{"formula": "RuCo2Si2", "sg": "I4/mmm", "case": "+2% biaxial strain in the (001) plane", "xc": "r2SCAN+rVV10", "density of states within about 0.2 eV of the Fermi energy [states/eV per atom]": 0.535, "degree of spin polarisation around E_F [%]": -66.16, "largest local magnetic moment (spin contribution) [Bohr magnetons]": 1.381}
{"formula": "Al2PAs", "sg": "P-4m2", "case": "at 2 GPa", "xc": "PBEsol", "lowest zone-centre optic mode frequency (negative when imaginary) [1/cm]": 107.8, "average κ_L at 300 K [W m⁻¹ K⁻¹]": 50.45, "κ_lat ⊥ c at 300 K [W m⁻¹ K⁻¹]": 52.75, "lattice thermal conductivity κ_L along c at 300 K [W m⁻¹ K⁻¹]": 45.84, "direction-averaged lattice contribution to the thermal conductivity at 300 K with every element isotopically pure [W m⁻¹ K⁻¹]": 50.45}
{"formula": "ZrTa2C", "sg": "Cmmm", "case": "-1% biaxial strain in the (001) plane", "xc": "HISS", "lowest zone-centre optic mode frequency (negative when imaginary) [1/cm]": 126.4}
{"formula": "Ti2Ge", "sg": "P4/nmm", "xc": "rVV10", "density of states within about 0.2 eV of the Fermi energy [states/eV per atom]": 0.913}
{"formula": "Cu2NaK3As2", "sg": "Pm", "xc": "optB88-vdW", "average electron effective mass [m0]": 0.29}
{"formula": "Ag3Cu3O2", "sg": "P1", "xc": "MS-B86bl", "calculated energy band gap [eV]": 0.00}
{"formula": "Rh3Zr2Y", "sg": "P4/mmm", "xc": "LDA", "density of states within about 0.2 eV of the Fermi energy [states/eV per atom]": 0.786}
{"formula": "Mo4ZrTa", "sg": "F-43m", "case": "on the lattice of HfZrMo4", "xc": "PBEsol+SOC", "calculated energy band gap [eV]": 0.00}
{"formula": "Zn3Ca2Se5", "sg": "R3m", "xc": "AM05", "average electron effective mass [m0]": 0.15}
{"formula": "TlNb8", "sg": "Fmmm", "case": "on the lattice of Nb8Al", "xc": "rev-vdW-DF2", "calculated energy band gap [eV]": 0.00}
{"formula": "RbCs2K2F5", "sg": "C2/m", "xc": "r2SCAN+rVV10", "remark": "doubtful", "harmonic mean of the directional hole effective masses [m0]": 5.057}
{"formula": "AlWTi2", "sg": "P4/mmm", "xc": "r²SCAN", "formation energy [eV atom⁻¹]": -0.30}
{"formula": "MgMn3SeSTe2", "sg": "Pm", "xc": "PBEsol", "remark": "not the ground state", "formation energy [eV atom⁻¹]": -0.29}
{"formula": "Cd3HgSSe3", "sg": "Cm", "xc": "HSE06", "formation energy [eV atom⁻¹]": -0.65}
{"formula": "SrSc3Zn2", "sg": "P4/mmm", "xc": "WC", "density of states within about 0.2 eV of the Fermi energy [states/eV per atom]": 1.395}
{"formula": "PtTa", "sg": "Pmma", "xc": "r²SCAN", "volume per atom [A^3/atom]": 16.2}
{"formula": "SiGe3O8", "sg": "P-4", "case": "+2.4% biaxial strain in the (001) plane, other dimensions held", "xc": "MACE-MPA-0 (machine-learned potential)", "lowest zone-centre optic mode frequency (negative when imaginary) [1/cm]": 36.58}
{"formula": "Fr5CuO2Te", "sg": "P4/mmm", "case": "-1% biaxial strain in the (110) plane", "xc": "PBEsol", "volume per atom [A^3/atom]": 38.0}
{"formula": "Sr3Ti2SnO9", "sg": "P-3m1", "xc": "LDA", "average electron effective mass [m0]": 1.16}
{"formula": "LaAuOS", "sg": "P4/nmm", "xc": "r²SCAN", "calculated direct band gap [eV]": 0.742}
{"formula": "NbLaCa2O6", "sg": "R3", "xc": "r²SCAN", "calculated energy band gap [eV]": 4.23}
{"formula": "CdK2Cl2Br2", "sg": "I4/mmm", "xc": "PET-OMat-S+D3(BJ) (machine-learned potential)", "volume per atom [A^3/atom]": 31.6}
{"formula": "Ru2SrP2", "sg": "I4/mmm", "xc": "SOGGA", "volume per atom [A^3/atom]": 17.5}
{"formula": "W5Ta", "sg": "Cmmm", "case": "-2.4% uniaxial strain along [001]", "xc": "PBEsol", "remark": "without LO-TO splitting", "ω_max(Γ) [1/cm]": 232}